DFT results

[DFT-r2SCAN] SrCaAu2Ga2 [P-3m1], (11-20) surface, 4.6 Å film (remark: doubtful): electronic density of states near the Fermi level (within about 0.2 eV) = 0.631 states/eV per atom
[MACE-MPA-0 (machine-learned potential)] Mn3Sn2S2 [R-3m], neutral Mn vacancy, 28-atom cell, from the pure elements: ΔEf = 0.7 eV
[DFT-r2SCAN] FePdP [P4/nmm], (100) facet, t_film = 7.2 Å: surface energy per unit area = 1.3 J/m^2
[PBEsol+SOC] MoO3-II [P21/m], P substituting for Mo, 25% P: total magnetic moment per cell = 1 μB, largest local magnetic moment (spin contribution) = 0.500 μB, largest magnitude of the atomic orbital moment μL = 0.002 μB
[EV93] MgNi6In5 [C2/m], (100) facet, t_film = 19.6 Å: electronic density of states near the Fermi level (within about 0.2 eV) = 0.554 states/eV per atom
[MACE-MPA-0 (machine-learned potential)] HfFe4Al8 [I4/mmm], lead substituting for aluminum (12-fold site), 1 out of 32: energy of substitution = 2.8 eV
[SevenNet-l3i5+D3(BJ) (machine-learned potential)] tetragonal antiperovskite Li2HOCl, ultrathin sheet, layer number N = 1: cleavage energy = 0.7 J/m^2
[optPBE-vdW] Ti2WMoS8 [Imm2], neutral H interstitial, 24-atom cell (remark: doubtful: the average over energy may be far from the value at the Fermi level itself, and can even change the other way): electronic density of states near the Fermi level (within about 0.4 eV) = 0.282 states/eV per atom
[DFT (LDA)] Be2Ag4SiGeTe8 [Amm2]: electronic density of states near the Fermi level (within about 0.4 eV) = 0.261 states/eV per atom
[HSE12s] BaYAgSe3 [Cmcm], (110) surface, 8.1 Å film: calculated Eg^dir = 2.835 eV
[DFT-PBEsol] K2MgCoH6 [P-3], neutral lithium interstitial, 30-atom cell, chemical potentials of the pure elements: ΔEf = 0.7 eV
[BEEF-vdW] ScPd2In2 [P-3m1], (10-10) surface, 11.8 Å film: electronic density of states near the Fermi level (within about 0.2 eV) = 0.597 states/eV per atom
[OFR2] Ti2Nb8Ge3Si3 [P1], neutral titanium-on-silicon antisite (site 1 of 2), 32-atom cell, chemical potentials of the pure elements (remark: doubtful: it includes the strain energy of another functional's geometry): ΔEf = 2.3 eV
[HISS] GaAlNAs [Pmn21], (100) facet, t_film = 8.7 Å: calculated Eg = 2.2 eV
[DFT (LDA)] 1T-TiS2 [P-3m1], selenium substituting for sulfur, 1 out of 18: energy of substitution = 0.6 eV
[DFT-r2SCAN] ordered chalcopyrite ZnSnP2, titanium substituting for zinc, 1 out of 8: unit-cell edge length a = 5.672 Å, lattice constant c = 11.36 Å, mean dopant-site bond length (CN = 4) = 2.450 Å, ΔV_atom/V_atom = 1.145 %
[DFT-HSE06] Sc3FeIn3Ge2 [P-62m], (10-10) surface, 12.2 Å film (remark: doubtful: it includes the strain energy of another functional's geometry): surface energy per unit area = 1.1 J/m^2
[DFT-r2SCAN] Ni6ZnAl8 [R-3], copper substituting for aluminum (11-fold site), 1 out of 16: energy of substitution = 1.6 eV
[DFT (LDA)] HgZn5S4Te2 [R3], antimony substituting for sulfur (site 1 of 2), 1 out of 8 (remark: doubtful: it includes the strain energy of another functional's geometry): energy of substitution = 2.4 eV
[DFT-PBEsol] Mg2SeTe [R3m], neutral Se vacancy, 52-atom cell, from the pure elements: ΔEf = 4.0 eV
[DFT (LDA)] Ti4WIn3 [P4/mmm]: electronic density of states near the Fermi level (within about 0.4 eV) = 0.812 states/eV per atom
[mBEEF] Sc2Ti2CBi2 [I4/mmm], (001) facet, t_film = 22.3 Å: electronic density of states near the Fermi level (within about 0.2 eV) = 0.705 states/eV per atom
[DFT-HSE06] Sc2HfIn3 [P4/mmm]: electronic density of states near the Fermi level (within about 0.2 eV) = 0.655 states/eV per atom
[DFT-PBEsol] RhPdGa [I4mm]: formation enthalpy = -0.5 eV/atom
[DFT-PBEsol] Cs5AuO2Se [P4/mmm], zinc substituting for gold, 1 out of 4 (remark: doubtful: the moment doesn't fit the electron count, so bands are partly filled on this k-mesh): total magnetic moment per cell = 0.750 μB, largest local magnetic moment (spin contribution) = 0.010 μB
[LAK] MgHN [Ama2], (110) facet, t_film = 5.3 Å: conduction band minimum below the vacuum level = 2.6 eV
[HISS] CoAgCu4 [P4mm], (110) facet, t_film = 3.7 Å: calculated Eg = 0.0 eV
[DFT-HSE06] CsMgTlCl6 [P312], (11-20) facet, t_film = 13.3 Å: calculated Eg = 3.2 eV
[HSE12] Al5PAsSb3 [R3m], (11-20) surface, 8.4 Å film: conduction band minimum below the vacuum level = 4.0 eV
[PBE0] La3NbO7 [Cmcm]: calculated largest Eg near the Fermi energy = 5.226 eV, calculated energy of the lowest unoccupied state relative to the highest occupied state = 5.226 eV [expt.: La3NbO7 (phase not stated): band gap 3.9 eV (powder)]
[DFT (LDA)] Ta3NbC5 [Cm] (remark: doubtful: it includes the strain energy of another functional's geometry): ΔH_mix relative to Ta4C5 (I4/m) and Nb4C5 (I4/m) = 0.462 meV/atom
[DFT-r2SCAN] CaMgNiGe2 [I-4m2], scandium substituting for calcium, 1 out of 5: energy of substitution = -0.1 eV